Simulation summary

[transition-state theory on rev-vdW-DF2//r2SCAN+rVV10] a-SiO2 with an OH site density of 4.1 sites/nm², (cyclopentadienyl)tris(dimethylamido)hafnium adsorbed on a full inhibitor layer of benzotriazole (bound by benzotriazole + OH* → C6H4N3* + H2O; 2.1 per nm²), less one molecule per cell,, 1.45 nm² slab cell, gas phase at 10 Pa (remark: not checked against measurements; one patch of a glass that a learned potential made; the reference layer relaxed to a lower form; the slab has a lower form; with estimated vibrations): log10 of the equilibrium fractional coverage of the molecular (non-dissociated) precursor state at 250 °C, ignoring its reactions = -7.8
[transition-state theory on HSE06-D3(BJ)//r2SCAN+rVV10] amorphous Si3N4 with 4.3 NH2 and 4.3 NH per nm², dimethylbis(methylcyclopentadienyl)hafnium adsorbed on a full inhibitor layer of acetic acid (bound by AcOH + NH2* → C2H3O2* + NH3; 4.3 per nm²), less one molecule per cell,, 1.16 nm² cell, gas at 10 Pa (remark: not checked against measurements; crowded by its periodic images; one patch of a glass that a learned potential made; the slab has a lower form; with estimated vibrations): log10 of the equilibrium fractional coverage of the molecular (non-dissociated) precursor state at 250 °C, ignoring its reactions = -5.9
[transition-state theory on rev-vdW-DF2//r2SCAN+rVV10] monoclinic HfO2(-111) hydroxylated to 2.3 OH/nm² at terminal sites and 2.3 OH/nm² at bridging sites, MoO2Cl2 adsorbed, 1.31 nm² slab cell, gas phase at 10 Pa (remark: not checked against measurements): log10 of the equilibrium fractional coverage of the molecular (non-dissociated) precursor state at 250 °C, ignoring its reactions = 0.0
[transition-state theory on optB88-vdW//r2SCAN+rVV10] W(110) (clean surface), Mo(C6H6)2 adsorbed on a full inhibitor layer of (dimethylamino)trimethylsilane (bound by SiMe3(NMe2) → SiC5H14N* + ½ H2; 2.0 per nm²), less one molecule per cell,, 1.48 nm² slab cell, gas phase at 10 Pa (remark: not checked against measurements; a structure isn't fully relaxed; with estimated vibrations): log10 of the equilibrium fractional coverage of the molecular (non-dissociated) precursor state at 250 °C, ignoring its reactions = 0.0
[transition-state theory on HSE06-D3(BJ)//r2SCAN+rVV10] bare amorphous Al2O3, bis(ethylcyclopentadienyl)ruthenium adsorbed, 1.11 nm² cell, gas at 10 Pa (remark: not checked against measurements; includes a rearrangement of the surface; one patch of a glass that a learned potential made): log10 of the equilibrium fractional coverage of the molecular (non-dissociated) precursor state at 250 °C, ignoring its reactions = 0.0
[transition-state theory on r2SCAN+rVV10] clean TiN (100) facet, bis(tert-butylimido)bis(dimethylamido)molybdenum adsorbed on a full inhibitor layer of acetylacetone (enol) (bound by Hacac → C5H7O2* + ½ H2; 3.4 per nm²), 1.78 nm² slab cell, gas phase at 10 Pa (remark: not checked against measurements; its electronic state is in doubt; with estimated vibrations): log10 of the equilibrium fractional coverage of the molecular (non-dissociated) precursor state at 250 °C, ignoring its reactions = -8.9
[transition-state theory on rev-vdW-DF2//r2SCAN+rVV10] bare Ru(0001), tricarbonyl(1,3-cyclohexadiene)ruthenium adsorbed on a full inhibitor layer of butanethiol (bound by BuSH → C4H9S* + ½ H2; 5.7 per nm²), 1.57 nm² cell, gas at 10 Pa (remark: not checked against measurements; with estimated vibrations): log10 of the equilibrium fractional coverage of the molecular (non-dissociated) precursor state at 250 °C, ignoring its reactions = -11.2
[transition-state theory on rev-vdW-DF2//r2SCAN+rVV10] Cu(111) (clean surface), bis(ethylcyclopentadienyl)ruthenium adsorbed on a full inhibitor layer of trichloro(propyl)silane (bound by Si(nPr)Cl3 → SiC3H7Cl2* + Cl*; 2.0 per nm²), 1.48 nm² slab cell, gas phase at 10 Pa (remark: not checked against measurements; with estimated vibrations): log10 of the equilibrium fractional coverage of the molecular (non-dissociated) precursor state at 250 °C, ignoring its reactions = -7.6
[transition-state theory on rev-vdW-DF2//r2SCAN+rVV10] bare Mo(110), MoCl5 adsorbed on a full inhibitor layer of (dimethylamino)trimethylsilane (bound by SiMe3(NMe2) → SiC5H14N* + ½ H2; 2.0 per nm²), 1.54 nm² cell, gas at 10 Pa (remark: not checked against measurements; the inhibitors move aside, over an unknown barrier; with estimated vibrations): log10 of the equilibrium fractional coverage of the molecular (non-dissociated) precursor state at 400 °C, ignoring its reactions = 0.0